Calculated properties

r2SCAN+rVV10 predicts that C₉H₁₅CoNO₇P₂ in Cc, #9 has a volume of 8.9 Å^3/atom.